PBE run on SrPbBi4O8 [Amm2] finished: mass per unit volume = 8.656 g/cm³, average distance from each atom to its closest neighbor = 2.339 Å, length of lattice vector a = 11.78 Å, lattice parameter b = 3.517 Å, lattice parameter c = 11.65 Å, Bi-site bond length averaged over the 6 nearest neighbours = 2.435 Å
r²SCAN+D3(BJ) run on hexagonal VReS2Te2 [P-6m2, no. 187], constrained to the MoReS2Te2 lattice finished: average DOS within approximately ±0.2 eV of the Fermi level = 0.346 states/eV per atom, spin polarisation near the Fermi level = -17.12 %, highest spin moment of any atom = 1.041 Bohr magnetons
MACE-MPA-0 (machine-learned potential) run on tetragonal Mg3ZnSe4 [P4/mmm, no. 123] finished: Hill shear modulus = 40.52 GPa, isotropic Young's modulus in the Voigt–Reuss–Hill (VRH) scheme = 100.2 GPa, C11 = 121.2 GPa, C12 = 35.02 GPa, C13 = 36.83 GPa, C33 = 110.1 GPa
HSE03 run on antifluorite magnesium germanide finished: calculated band-gap energy = 0.41 eV; vs experiment: band gap 0.57 eV (0 K, indirect)